Relaxed structures from a DFT study of the reaction O-Hf(C5H5)(NMe2)2* + H2O → O-Hf(C5H5)(NMe2)(OH)* + HNMe2 (co-reactant's ligand exchange; following O-H* + HfCp(NMe2)3 → O-Hf(C5H5)(NMe2)2* + HNMe2; the grafted Hf is bonded to two O and one OH of the surface) on hydroxylated monoclinic ZrO2(001), with 7.5 bridging OH per nm²

They can include metastable forms and reference structures, such as a clean host or a free molecule. Learned potentials proposed many of the starting structures, and made any amorphous part.

A slab (C7H27HfNO73Zr32), relaxed in r2SCAN+rVV10 with the first 36 atoms held:
141
Lattice="10.2553 0 0 0 10.4642 0 0 0 30" pbc="T T F"
H 3.344 1.965 6.001
H 8.471 1.965 6.001
H 3.344 7.197 6
H 8.47 7.197 6.002
O 3.894 1.322 6.456
O 9.021 1.323 6.457
O 3.893 6.554 6.456
O 9.021 6.554 6.457
H 0.603 0.282 6.557
H 5.73 0.278 6.562
H 0.602 5.511 6.561
H 5.73 5.51 6.561
O 4.349 3.903 6.783
O 9.478 3.904 6.783
O 4.349 9.136 6.783
O 9.477 9.136 6.783
O 1.222 0.825 7.076
O 6.349 0.824 7.077
O 1.222 6.057 7.077
O 6.349 6.056 7.077
Zr 3.026 5.014 7.702
Zr 8.153 5.014 7.702
Zr 3.026 10.246 7.702
Zr 8.154 10.246 7.702
Zr 5.121 2.435 7.93
Zr 10.249 2.435 7.93
Zr 5.122 7.667 7.93
Zr 10.249 7.667 7.93
O 1.74 3.493 8.247
O 6.868 3.492 8.246
O 1.74 8.725 8.247
O 6.868 8.724 8.246
O 3.649 1.244 9.036
O 8.777 1.244 9.037
O 3.649 6.476 9.036
O 8.777 6.476 9.037
O 4.07 3.924 9.348
O 9.195 3.924 9.339
O 4.07 9.157 9.336
O 9.195 9.154 9.336
O 0.863 1.639 9.839
O 5.991 1.636 9.839
O 0.862 6.87 9.838
O 5.99 6.865 9.849
Zr 2.497 2.798 10.243
Zr 7.619 2.805 10.242
Zr 2.496 8.031 10.235
Zr 7.624 8.033 10.241
Zr 4.758 0.227 10.67
Zr 9.885 0.224 10.672
Zr 4.765 5.453 10.689
Zr 9.888 5.456 10.671
O 1.321 4.289 10.988
O 6.433 4.271 11.02
O 1.309 9.51 10.987
O 6.431 9.507 10.999
O 3.194 1.338 11.619
O 8.309 1.341 11.631
O 3.188 6.571 11.634
O 8.318 6.569 11.63
O 8.789 3.884 11.922
O 3.657 9.114 11.915
O 8.781 9.117 11.916
O 3.662 3.882 11.953
O 0.401 0.931 12.546
O 0.414 6.162 12.549
O 5.539 0.94 12.558
O 5.53 6.162 12.586
Zr 2.085 4.985 12.876
Zr 7.237 4.997 12.909
Zr 2.092 10.238 12.865
Zr 7.215 10.219 12.878
Zr 4.378 2.423 13.333
Zr 9.451 2.416 13.3
Zr 9.469 7.645 13.304
Zr 4.332 7.661 13.3
O 0.9 3.515 13.648
O 6.011 3.583 13.74
O 0.869 8.809 13.694
O 5.982 8.788 13.693
O 2.796 1.284 14.202
O 7.887 1.299 14.227
O 2.756 6.52 14.236
O 7.903 6.538 14.234
O 8.376 3.984 14.515
O 3.2 9.205 14.495
O 8.326 9.212 14.492
O 3.22 3.965 14.567
O 10.216 7.009 15.249
O 10.215 1.693 15.275
O 5.107 1.753 15.333
O 5.01 7.006 15.347
Zr 1.645 2.784 15.577
Zr 1.693 8.018 15.577
Zr 6.831 7.994 15.614
Zr 6.901 2.792 15.656
Zr 3.821 0.228 15.839
Zr 3.812 5.445 15.838
Zr 8.921 0.193 15.856
Zr 8.977 5.467 15.952
O 0.577 4.363 16.35
O 0.519 9.639 16.436
O 5.58 4.417 16.475
O 5.637 9.647 16.453
O 7.411 6.471 16.745
O 7.552 1.235 16.785
O 2.516 1.351 16.771
H 6.235 5.076 16.815
O 2.36 6.44 16.818
H 1.136 10.214 16.923
H 6.268 10.281 16.855
O 8.128 3.851 17.057
O 8.144 9.038 17.064
O 2.961 9.082 17.064
O 2.873 3.912 17.26
H 8.799 8.403 17.377
H 3.599 8.485 17.464
H 3.456 3.258 17.661
H 8.85 3.548 17.707
O 9.877 6.256 17.884
Hf 1.266 5.048 18.227
H 1.008 1.905 18.289
H 9.203 6.462 18.537
H 9.644 1.466 18.879
N 10.066 3.543 18.907
C 0.238 2.158 19.022
H 4.084 6.42 19.02
H 1.896 7.886 19.513
C 3.207 6.093 19.562
H 8.673 4.819 19.848
C 2.063 6.868 19.835
H 8.247 3.114 19.879
H 0.664 1.925 20.015
C 9.091 3.815 19.95
H 3.707 3.98 20.064
C 3.007 4.803 20.104
C 1.156 6.058 20.561
C 1.745 4.786 20.732
H 0.185 6.36 20.924
H 9.499 3.72 20.97
H 1.308 3.943 21.242

A slab (C7H27HfNO73Zr32), relaxed in r2SCAN+rVV10 with the first 36 atoms held:
141
Lattice="10.2553 0 0 0 10.4642 0 0 0 30" pbc="T T F"
H 3.344 1.965 6.001
H 8.471 1.965 6.001
H 3.344 7.197 6
H 8.47 7.197 6.002
O 3.894 1.322 6.456
O 9.021 1.323 6.457
O 3.893 6.554 6.456
O 9.021 6.554 6.457
H 0.603 0.282 6.557
H 5.73 0.278 6.562
H 0.602 5.511 6.561
H 5.73 5.51 6.561
O 4.349 3.903 6.783
O 9.478 3.904 6.783
O 4.349 9.136 6.783
O 9.477 9.136 6.783
O 1.222 0.825 7.076
O 6.349 0.824 7.077
O 1.222 6.057 7.077
O 6.349 6.056 7.077
Zr 3.026 5.014 7.702
Zr 8.153 5.014 7.702
Zr 3.026 10.246 7.702
Zr 8.154 10.246 7.702
Zr 5.121 2.435 7.93
Zr 10.249 2.435 7.93
Zr 5.122 7.667 7.93
Zr 10.249 7.667 7.93
O 1.74 3.493 8.247
O 6.868 3.492 8.246
O 1.74 8.725 8.247
O 6.868 8.724 8.246
O 3.649 1.244 9.036
O 8.777 1.244 9.037
O 3.649 6.476 9.036
O 8.777 6.476 9.037
O 4.07 3.926 9.345
O 9.196 3.925 9.343
O 4.069 9.157 9.335
O 9.197 9.154 9.337
O 0.865 1.635 9.836
O 5.988 1.644 9.844
O 0.863 6.865 9.84
O 5.986 6.875 9.853
Zr 2.495 2.8 10.239
Zr 7.619 2.807 10.246
Zr 2.497 8.029 10.235
Zr 7.625 8.033 10.241
Zr 4.76 0.225 10.67
Zr 9.886 0.225 10.671
Zr 4.768 5.452 10.687
Zr 9.884 5.458 10.675
O 1.31 4.28 10.997
O 6.45 4.292 11.003
O 1.306 9.505 10.991
O 6.441 9.516 10.989
O 3.19 1.34 11.621
O 8.313 1.341 11.627
O 3.193 6.573 11.628
O 8.315 6.569 11.634
O 3.656 3.882 11.938
O 8.791 3.885 11.937
O 3.657 9.117 11.912
O 8.784 9.112 11.922
O 0.406 0.934 12.544
O 5.53 0.924 12.559
O 5.526 6.146 12.595
O 0.409 6.165 12.56
Zr 2.081 4.983 12.876
Zr 7.242 4.998 12.915
Zr 2.084 10.226 12.87
Zr 7.221 10.224 12.874
Zr 4.345 2.41 13.31
Zr 9.471 2.419 13.309
Zr 9.459 7.644 13.315
Zr 4.342 7.668 13.293
O 0.89 3.537 13.683
O 6.028 3.538 13.672
O 0.864 8.797 13.703
O 6.004 8.78 13.676
O 2.775 1.27 14.206
O 7.899 1.298 14.218
O 2.76 6.524 14.216
O 7.904 6.532 14.241
O 3.217 3.954 14.547
O 3.202 9.197 14.492
O 8.335 9.22 14.508
O 8.387 3.975 14.557
O 10.229 1.688 15.279
O 5.083 1.755 15.296
O 5.022 7.038 15.34
O 10.2 7.009 15.299
Zr 1.645 2.796 15.633
Zr 6.854 2.77 15.583
Zr 1.702 8.006 15.578
Zr 6.841 8.004 15.614
Zr 3.808 0.229 15.834
Zr 3.829 5.454 15.797
Zr 8.917 0.211 15.873
Zr 9.008 5.45 15.99
O 5.618 4.459 16.35
O 0.581 4.348 16.414
O 0.509 9.611 16.444
O 5.627 9.661 16.429
H 6.27 5.148 16.632
O 7.499 1.232 16.754
O 2.566 1.397 16.794
O 2.366 6.435 16.79
O 7.442 6.489 16.761
H 6.259 10.307 16.816
O 8.018 3.84 17.036
H 1.11 10.147 16.986
O 2.946 9.094 17.064
O 8.122 9.068 17.086
O 3.062 4.021 17.242
H 8.774 8.433 17.396
H 3.583 8.509 17.482
H 3.501 3.238 17.593
H 9.484 2.707 17.865
H 7.745 3.919 17.953
O 9.787 5.898 18.019
H 0.162 1.236 18.24
Hf 1.404 5.006 18.276
C 10.11 2.237 18.615
H 9.258 6.417 18.626
N 1.01 3.042 18.938
H 3.998 6.822 18.963
H 1.63 8.056 19.205
H 2.117 1.295 19.3
H 9.488 2.03 19.503
C 3.145 6.464 19.521
C 1.905 7.117 19.663
C 1.866 2.245 19.794
H 2.806 2.745 20.026
C 3.088 5.245 20.23
H 3.896 4.535 20.318
C 1.083 6.3 20.475
H 1.377 1.995 20.751
C 1.814 5.149 20.831
H 0.07 6.519 20.781
H 1.45 4.33 21.428

A slab (C7H27HfNO73Zr32), relaxed in r2SCAN+rVV10 with the first 36 atoms held:
141
Lattice="10.2553 0 0 0 10.4642 0 0 0 30" pbc="T T F"
H 3.344 1.965 6.001
H 8.471 1.965 6.001
H 3.344 7.197 6
H 8.47 7.197 6.002
O 3.894 1.322 6.456
O 9.021 1.323 6.457
O 3.894 6.554 6.456
O 9.021 6.554 6.456
H 0.603 0.282 6.557
H 5.73 0.278 6.562
H 0.602 5.511 6.561
H 5.73 5.51 6.561
O 4.349 3.903 6.783
O 9.478 3.904 6.783
O 4.349 9.136 6.783
O 9.477 9.136 6.783
O 1.222 0.825 7.076
O 6.349 0.824 7.078
O 1.222 6.057 7.077
O 6.349 6.056 7.077
Zr 3.026 5.014 7.702
Zr 8.153 5.014 7.702
Zr 3.026 10.246 7.702
Zr 8.154 10.246 7.702
Zr 5.121 2.435 7.93
Zr 10.249 2.435 7.93
Zr 5.122 7.667 7.93
Zr 10.249 7.667 7.93
O 1.74 3.493 8.247
O 6.868 3.492 8.246
O 1.74 8.725 8.247
O 6.868 8.724 8.246
O 3.649 1.244 9.036
O 8.777 1.244 9.037
O 3.649 6.476 9.036
O 8.777 6.476 9.036
O 4.069 3.925 9.347
O 9.196 3.925 9.34
O 4.069 9.157 9.335
O 9.197 9.155 9.336
O 0.863 1.637 9.84
O 5.988 1.642 9.842
O 0.862 6.866 9.841
O 5.987 6.872 9.852
Zr 2.495 2.799 10.241
Zr 7.62 2.806 10.243
Zr 2.497 8.03 10.235
Zr 7.626 8.032 10.24
Zr 4.758 0.226 10.669
Zr 9.885 0.223 10.672
Zr 4.766 5.452 10.688
Zr 9.887 5.456 10.675
O 1.313 4.281 10.999
O 6.446 4.286 11.006
O 1.306 9.507 10.991
O 6.439 9.515 10.987
O 3.189 1.34 11.62
O 8.312 1.34 11.626
O 3.191 6.572 11.631
O 8.317 6.567 11.632
O 3.656 3.882 11.946
O 8.793 3.882 11.928
O 3.658 9.117 11.911
O 8.783 9.11 11.916
O 0.4 0.928 12.553
O 5.53 0.927 12.558
O 5.527 6.149 12.592
O 0.41 6.16 12.563
Zr 2.08 4.978 12.885
Zr 7.242 4.998 12.909
Zr 2.09 10.232 12.869
Zr 7.216 10.22 12.87
Zr 4.35 2.413 13.318
Zr 9.467 2.422 13.305
Zr 9.464 7.645 13.312
Zr 4.339 7.666 13.292
O 0.897 3.521 13.678
O 6.02 3.55 13.688
O 0.867 8.803 13.705
O 5.996 8.781 13.676
O 2.784 1.273 14.205
O 7.898 1.293 14.216
O 2.76 6.52 14.227
O 7.91 6.534 14.237
O 8.378 3.984 14.529
O 3.204 9.198 14.49
O 8.33 9.211 14.492
O 3.22 3.953 14.561
O 5.101 1.748 15.311
O 10.214 1.71 15.303
O 5.027 7.024 15.333
O 10.2 7.029 15.299
Zr 6.874 2.776 15.592
Zr 1.703 8.017 15.577
Zr 6.847 7.987 15.607
Zr 1.629 2.809 15.654
Zr 3.814 0.232 15.831
Zr 3.842 5.447 15.804
Zr 8.929 0.193 15.851
Zr 9.008 5.45 15.985
O 0.602 4.429 16.358
O 5.629 4.438 16.377
O 0.525 9.644 16.447
O 5.64 9.648 16.432
O 7.582 1.261 16.775
O 2.546 1.375 16.778
H 6.27 5.092 16.75
O 2.405 6.453 16.805
O 7.439 6.472 16.756
H 1.137 10.218 16.942
H 6.263 10.262 16.868
O 8.055 3.824 17.074
O 2.962 9.092 17.06
O 8.134 9.054 17.069
O 3.01 3.997 17.255
H 8.776 8.42 17.403
H 3.609 8.495 17.446
H 8.577 3.165 17.542
H 3.544 3.29 17.63
O 9.818 6.005 17.994
Hf 1.405 5.096 18.262
H 9.202 6.394 18.616
N 0.854 3.145 18.919
H 4.115 6.65 19.029
H 2.737 2.204 19.126
H 1.863 8.092 19.234
H 9.299 2.086 19.292
H 9.142 3.853 19.275
H 1.367 1.143 19.362
C 1.727 2.169 19.531
C 9.806 3.032 19.552
C 3.22 6.363 19.564
C 2.039 7.124 19.68
H 3.756 4.344 20.339
C 3.035 5.144 20.255
C 1.125 6.373 20.46
H 1.795 2.306 20.627
H 9.88 3.04 20.655
H 0.13 6.683 20.744
C 1.743 5.16 20.821
H 1.297 4.37 21.405

A slab (C9H34HfN2O73Zr32), relaxed in r2SCAN+rVV10 with the first 36 atoms held:
151
Lattice="10.2553 0 0 0 10.4642 0 0 0 30" pbc="T T F"
H 3.344 1.965 6.001
H 8.471 1.965 6.001
H 3.344 7.197 6
H 8.47 7.197 6.002
O 3.894 1.322 6.456
O 9.021 1.323 6.457
O 3.893 6.554 6.456
O 9.021 6.554 6.457
H 0.603 0.282 6.557
H 5.73 0.278 6.562
H 0.602 5.511 6.561
H 5.73 5.51 6.561
O 4.349 3.903 6.783
O 9.478 3.904 6.783
O 4.349 9.136 6.783
O 9.477 9.136 6.783
O 1.222 0.825 7.076
O 6.349 0.824 7.077
O 1.222 6.057 7.077
O 6.349 6.056 7.077
Zr 3.026 5.014 7.702
Zr 8.153 5.014 7.702
Zr 3.026 10.246 7.702
Zr 8.154 10.246 7.702
Zr 5.121 2.435 7.93
Zr 10.249 2.435 7.93
Zr 5.122 7.667 7.93
Zr 10.249 7.667 7.93
O 1.74 3.493 8.247
O 6.868 3.492 8.246
O 1.74 8.725 8.247
O 6.868 8.724 8.246
O 3.649 1.244 9.036
O 8.777 1.244 9.037
O 3.649 6.476 9.036
O 8.777 6.476 9.037
O 4.072 3.925 9.337
O 9.195 3.925 9.343
O 4.068 9.156 9.337
O 9.2 9.155 9.336
O 0.863 1.636 9.841
O 5.984 1.649 9.845
O 0.86 6.867 9.844
O 5.986 6.878 9.851
Zr 2.498 2.8 10.235
Zr 7.617 2.807 10.246
Zr 2.494 8.03 10.238
Zr 7.628 8.033 10.238
Zr 4.759 0.223 10.667
Zr 9.891 0.223 10.676
Zr 4.771 5.451 10.684
Zr 9.881 5.456 10.675
O 1.306 4.28 10.993
O 6.454 4.296 10.997
O 1.31 9.508 10.998
O 6.451 9.528 10.973
O 3.188 1.337 11.62
O 8.315 1.339 11.633
O 3.188 6.572 11.632
O 8.314 6.568 11.632
O 3.654 3.88 11.913
O 8.785 3.886 11.941
O 3.659 9.118 11.919
O 8.792 9.101 11.92
O 0.398 0.92 12.565
O 5.53 0.918 12.554
O 5.52 6.141 12.586
O 0.402 6.158 12.567
Zr 2.082 4.986 12.863
Zr 7.251 5.015 12.915
Zr 2.094 10.224 12.887
Zr 7.218 10.214 12.864
Zr 4.343 2.409 13.291
Zr 9.452 2.415 13.311
Zr 9.469 7.644 13.32
Zr 4.338 7.666 13.294
O 6.031 8.735 13.628
O 0.87 3.538 13.676
O 6.028 3.556 13.666
O 0.896 8.758 13.702
O 2.779 1.285 14.198
O 7.857 1.302 14.227
O 2.746 6.537 14.224
O 7.922 6.539 14.233
O 3.203 3.973 14.487
O 3.225 9.218 14.524
O 8.349 9.229 14.493
O 8.39 3.994 14.583
O 10.158 1.713 15.274
O 5.048 1.794 15.267
O 5.04 6.987 15.311
O 10.202 7.002 15.37
Zr 1.632 2.761 15.585
Zr 6.834 2.807 15.558
Zr 6.865 7.946 15.567
Zr 1.707 8.013 15.598
Zr 3.809 5.438 15.778
Zr 8.861 0.228 15.868
Zr 3.807 0.264 15.895
Zr 9.068 5.421 16.088
O 5.603 9.548 16.309
O 5.612 4.468 16.38
O 0.479 9.654 16.379
O 0.601 4.284 16.503
H 6.271 5.165 16.629
O 2.312 1.236 16.724
H 1.108 10.333 16.716
O 7.391 1.239 16.776
O 2.355 6.382 16.801
O 7.479 6.467 16.777
H 6.237 10.132 16.763
O 8.034 9.105 17.043
O 3.079 3.829 17.088
O 8.013 3.808 17.057
O 2.954 9.057 17.103
H 3.65 8.445 17.367
H 3.679 3.17 17.464
H 8.643 8.494 17.466
H 5.852 1.234 17.781
O 4.871 1.259 17.917
H 9.539 2.692 17.879
H 7.643 3.909 17.936
H 0.072 7.866 18.015
H 0.167 1.174 18.166
Hf 1.566 4.829 18.33
N 9.83 5.838 18.439
C 10.143 2.152 18.6
H 4.484 6.25 18.615
C 9.785 7.264 18.749
H 4.677 0.816 18.75
H 8.737 7.588 18.808
N 1.069 2.892 19
H 2.035 1.045 19.236
H 7.905 5.534 19.273
C 3.692 5.967 19.298
H 2.378 7.758 19.313
H 9.006 4.128 19.409
C 8.946 5.213 19.435
H 9.506 1.913 19.47
C 2.602 6.771 19.69
H 10.215 7.499 19.729
C 1.862 1.974 19.801
H 4.291 3.909 19.871
C 3.594 4.729 19.97
H 2.834 2.379 20.069
H 9.216 5.523 20.454
C 1.835 6.027 20.613
H 1.344 1.695 20.733
C 2.449 4.772 20.792
H 0.943 6.36 21.119
H 2.084 3.984 21.428

A slab (C9H34HfN2O73Zr32), relaxed in r2SCAN+rVV10 with the first 36 atoms held:
151
Lattice="10.2553 0 0 0 10.4642 0 0 0 30" pbc="T T F"
H 3.344 1.965 6.001
H 8.471 1.965 6.001
H 3.344 7.197 6
H 8.47 7.197 6.002
O 3.894 1.322 6.456
O 9.021 1.323 6.457
O 3.893 6.554 6.456
O 9.021 6.554 6.457
H 0.603 0.282 6.557
H 5.73 0.278 6.562
H 0.602 5.511 6.561
H 5.73 5.51 6.561
O 4.349 3.903 6.783
O 9.478 3.904 6.783
O 4.349 9.136 6.783
O 9.477 9.136 6.783
O 1.222 0.825 7.076
O 6.349 0.824 7.077
O 1.222 6.057 7.077
O 6.349 6.056 7.077
Zr 3.026 5.014 7.702
Zr 8.153 5.014 7.702
Zr 3.026 10.246 7.702
Zr 8.154 10.246 7.702
Zr 5.121 2.435 7.93
Zr 10.249 2.435 7.93
Zr 5.122 7.667 7.93
Zr 10.249 7.667 7.93
O 1.74 3.493 8.247
O 6.868 3.492 8.246
O 1.74 8.725 8.247
O 6.868 8.724 8.246
O 3.649 1.244 9.036
O 8.777 1.244 9.037
O 3.649 6.476 9.036
O 8.777 6.476 9.037
O 4.071 3.925 9.338
O 9.195 3.925 9.344
O 4.067 9.156 9.337
O 9.2 9.156 9.336
O 0.864 1.636 9.841
O 5.983 1.649 9.846
O 0.86 6.867 9.844
O 5.985 6.879 9.853
Zr 2.498 2.801 10.236
Zr 7.617 2.807 10.246
Zr 2.494 8.031 10.237
Zr 7.627 8.033 10.238
Zr 4.758 0.224 10.667
Zr 9.891 0.223 10.676
Zr 4.77 5.451 10.684
Zr 9.881 5.456 10.676
O 1.305 4.279 10.994
O 6.454 4.297 10.997
O 1.31 9.508 11
O 6.452 9.53 10.971
O 3.187 1.337 11.62
O 8.314 1.339 11.632
O 3.188 6.572 11.632
O 8.315 6.568 11.632
O 3.654 3.88 11.913
O 8.785 3.886 11.942
O 3.659 9.118 11.918
O 8.791 9.101 11.919
O 0.398 0.921 12.566
O 5.529 0.917 12.554
O 5.52 6.139 12.588
O 0.401 6.158 12.567
Zr 2.082 4.986 12.864
Zr 7.25 5.014 12.915
Zr 2.093 10.224 12.888
Zr 7.217 10.214 12.863
Zr 4.343 2.409 13.293
Zr 9.452 2.416 13.311
Zr 9.468 7.645 13.318
Zr 4.337 7.666 13.293
O 6.034 8.731 13.624
O 0.868 3.54 13.678
O 6.028 3.555 13.665
O 0.895 8.758 13.703
O 2.779 1.285 14.201
O 7.858 1.302 14.227
O 2.746 6.536 14.225
O 7.923 6.537 14.234
O 3.203 3.973 14.488
O 3.224 9.218 14.523
O 8.349 9.229 14.492
O 8.39 3.993 14.583
O 10.158 1.713 15.276
O 5.048 1.795 15.268
O 5.04 6.988 15.314
O 10.202 7.002 15.372
Zr 1.633 2.761 15.586
Zr 6.834 2.806 15.558
Zr 6.865 7.945 15.567
Zr 1.707 8.013 15.598
Zr 3.81 5.438 15.778
Zr 8.863 0.226 15.867
Zr 3.806 0.264 15.897
Zr 9.067 5.42 16.086
O 5.606 9.55 16.3
O 5.613 4.468 16.378
O 0.48 9.653 16.38
O 0.601 4.284 16.506
H 6.272 5.164 16.629
O 2.312 1.237 16.727
H 6.24 10.144 16.741
H 1.109 10.334 16.716
O 7.39 1.236 16.775
O 2.355 6.383 16.801
O 7.479 6.465 16.777
O 8.034 9.105 17.042
O 3.078 3.83 17.09
O 8.014 3.805 17.056
O 2.959 9.056 17.101
H 3.653 8.442 17.363
H 3.674 3.171 17.472
H 8.646 8.494 17.461
H 5.862 1.227 17.772
O 4.882 1.244 17.921
H 9.547 2.691 17.868
H 7.649 3.903 17.938
H 0.07 7.866 18.016
H 0.172 1.173 18.176
Hf 1.565 4.833 18.331
N 9.828 5.84 18.441
C 10.143 2.156 18.599
H 4.483 6.242 18.61
H 4.707 0.781 18.747
C 9.781 7.265 18.749
H 8.732 7.588 18.803
N 1.066 2.898 19.007
H 2.042 1.057 19.251
H 7.903 5.533 19.273
C 3.691 5.965 19.295
H 2.385 7.763 19.302
H 9.007 4.129 19.411
C 8.945 5.214 19.437
H 9.498 1.924 19.465
C 2.605 6.777 19.684
H 10.207 7.503 19.731
C 1.85 1.981 19.818
H 4.277 3.905 19.874
C 3.587 4.73 19.972
H 2.813 2.392 20.109
H 9.213 5.524 20.456
C 1.836 6.041 20.612
H 1.314 1.692 20.737
C 2.442 4.784 20.794
H 0.946 6.381 21.117
H 2.073 4.001 21.435

A slab (C9H34HfN2O73Zr32), relaxed in r2SCAN+rVV10 with the first 36 atoms held:
151
Lattice="10.2553 0 0 0 10.4642 0 0 0 30" pbc="T T F"
H 3.344 1.965 6.001
H 8.471 1.965 6.001
H 3.344 7.197 6
H 8.47 7.197 6.002
O 3.894 1.322 6.456
O 9.021 1.323 6.457
O 3.893 6.554 6.456
O 9.021 6.554 6.457
H 0.603 0.282 6.557
H 5.73 0.278 6.562
H 0.602 5.511 6.561
H 5.73 5.51 6.561
O 4.349 3.903 6.783
O 9.478 3.904 6.783
O 4.349 9.136 6.783
O 9.477 9.136 6.783
O 1.222 0.825 7.076
O 6.349 0.824 7.077
O 1.222 6.057 7.077
O 6.349 6.056 7.077
Zr 3.026 5.014 7.702
Zr 8.153 5.014 7.702
Zr 3.026 10.246 7.702
Zr 8.154 10.246 7.702
Zr 5.121 2.435 7.93
Zr 10.249 2.435 7.93
Zr 5.122 7.667 7.93
Zr 10.249 7.667 7.93
O 1.74 3.493 8.247
O 6.868 3.492 8.246
O 1.74 8.725 8.247
O 6.868 8.724 8.246
O 3.649 1.244 9.036
O 8.777 1.244 9.037
O 3.649 6.476 9.036
O 8.777 6.476 9.037
O 4.071 3.925 9.341
O 9.194 3.925 9.347
O 4.069 9.156 9.334
O 9.197 9.155 9.336
O 0.864 1.635 9.838
O 5.987 1.644 9.843
O 0.862 6.865 9.844
O 5.987 6.875 9.852
Zr 2.497 2.8 10.237
Zr 7.616 2.809 10.25
Zr 2.497 8.028 10.235
Zr 7.627 8.032 10.239
Zr 4.758 0.224 10.667
Zr 9.885 0.226 10.671
Zr 4.772 5.45 10.687
Zr 9.883 5.456 10.679
O 1.306 4.277 10.999
O 6.451 4.292 11.009
O 1.304 9.505 10.992
O 6.442 9.517 10.986
O 3.189 1.336 11.616
O 8.314 1.34 11.628
O 3.191 6.57 11.631
O 8.315 6.567 11.634
O 3.656 3.88 11.922
O 8.788 3.889 11.948
O 3.657 9.115 11.91
O 8.785 9.102 11.918
O 0.4 0.929 12.552
O 5.534 0.929 12.552
O 5.526 6.149 12.593
O 0.402 6.159 12.57
Zr 2.083 4.986 12.87
Zr 7.252 5.016 12.928
Zr 2.079 10.218 12.87
Zr 7.22 10.222 12.865
Zr 4.346 2.413 13.298
Zr 9.471 2.425 13.315
Zr 9.453 7.64 13.322
Zr 4.342 7.667 13.294
O 0.884 3.545 13.689
O 6.027 3.557 13.682
O 0.872 8.767 13.704
O 6.002 8.781 13.67
O 2.78 1.276 14.186
O 7.88 1.311 14.218
O 2.753 6.532 14.224
O 7.896 6.556 14.236
O 3.215 3.971 14.506
O 3.202 9.201 14.488
O 8.34 9.231 14.489
O 8.393 4 14.589
O 10.207 1.7 15.267
O 5.064 1.772 15.286
O 5.023 7.023 15.336
O 10.193 6.993 15.367
Zr 1.662 2.769 15.609
Zr 6.851 2.779 15.559
Zr 1.703 7.991 15.588
Zr 6.851 7.984 15.596
Zr 3.806 0.216 15.828
Zr 3.814 5.446 15.797
Zr 8.905 0.22 15.858
Zr 9.064 5.419 16.102
O 5.629 4.501 16.4
O 0.51 9.64 16.394
O 5.607 9.642 16.408
O 0.601 4.282 16.502
H 6.299 5.205 16.62
O 2.451 1.277 16.748
O 7.473 1.242 16.76
O 2.348 6.383 16.803
O 7.463 6.48 16.771
H 1.134 10.266 16.813
H 6.248 10.269 16.804
O 8.061 9.109 17.033
O 8.013 3.803 17.054
O 3.084 3.856 17.117
O 2.957 9.044 17.055
H 3.628 8.462 17.423
H 3.621 3.156 17.524
H 8.649 8.496 17.481
H 9.584 2.663 17.809
H 5.567 3.359 17.918
H 7.77 3.793 17.982
H 0.024 7.849 18.014
H 0.202 1.151 18.159
H 6.129 1.94 18.172
O 5.397 2.534 18.411
Hf 1.551 4.833 18.354
N 9.796 5.821 18.436
C 10.16 2.138 18.564
H 4.448 6.246 18.679
C 9.732 7.247 18.744
H 8.681 7.559 18.793
N 1.068 2.886 18.993
H 2.043 1.05 19.282
H 7.871 5.473 19.261
C 3.64 5.97 19.347
H 2.337 7.772 19.328
H 9.49 1.909 19.411
H 9.015 4.102 19.431
C 8.92 5.186 19.435
C 2.547 6.784 19.709
H 10.152 7.488 19.727
C 1.842 1.981 19.832
H 4.217 3.912 19.953
C 3.526 4.738 20.03
H 2.804 2.389 20.121
H 9.173 5.517 20.45
C 1.759 6.052 20.625
H 1.29 1.709 20.746
C 2.363 4.796 20.825
H 0.863 6.396 21.116
H 1.984 4.015 21.463
